Calculations on Na3PS2Se2 in Cc (P1 order) with LAK (remark: doubtful: the cells may differ in a second way, such as a distortion that only some of them made, so their differences needn't come from the stated change) yield a calculated band gap of 2.11 eV.
Calculations on TlInTe5 in C2 with r²SCAN+D3(BJ) yield a calculated band gap of 0.37 eV.
With DFT (LDA), we obtain for ZrTi3Si3Ge in Pm (-1.2% biaxial strain in the (001) plane) a calculated band gap of 0.00 eV.
With DFT-PBE, we obtain for AgHg in P213 a calculated band gap of 0.00 eV.